First-principles data

Formula & Space group & Functional & Calculated largest energy gap near the Fermi level [eV] & Calculated energy gap between occupied and unoccupied states [eV] \\
\hline
Mg$_2$HgSe$_3$ & Cc & optB86b-vdW & 1.226 & 1.226 \\